{"compound": "scandium tantalate", "space_group": "#7", "method": "SevenNet-l3i5 (machine-learned potential)", "E_form [eV atom⁻¹]": -3.15}
{"compound": "wurtzite cadmium selenide", "system": "+1.6% biaxial strain in the (0001) plane, other dimensions held", "method": "PBEsol", "mean NN distance [Å]": 2.665, "distance from selenium to the closest atom in its first coordination shell [Å]": 2.665, "largest Se–ligand distance in the first coordination shell [Å]": 2.666}
{"compound": "rutile NbO2", "space_group": "P42/mnm", "method": "WC", "DOS within ~0.2 eV of EF [states/eV per atom]": 0.518}
{"compound": "Ta2Nb3VN6", "space_group": "P3m1", "method": "PET-MAD-S 1.6 (machine-learned potential)", "atomic volume [Å^3/atom]": 10.5}
{"compound": "Cd5S2SeTe2", "space_group": "#119", "method": "PBE", "minimum optical phonon frequency ω_min at the Γ point (imaginary modes negative) [1/cm]": 28.19}
{"compound": "WTiSi2", "space_group": "Pmc21", "system": "-2% uniaxial strain along [001]", "method": "PBEsol", "lattice parameter a [Å]": 3.968, "unit-cell parameter b [Å]": 4.828, "lattice constant c [Å]": 5.872, "crystallographic density Dx [g/cm^3]": 8.499, "mean NN distance [Å]": 2.496, "distance from tungsten to the closest atom in its first coordination shell [Å]": 2.507}
{"compound": "Pb3SSe2", "space_group": "#164", "method": "r2SCAN+rVV10", "DOS within ~0.2 eV of EF [states/eV per atom]": 0.216}
{"compound": "HfSnO4", "space_group": "Cmmm", "system": "-1.2% uniaxial strain along [001]", "method": "GW (G₀W₀@PBE)", "computed E_gap [eV]": 4.07}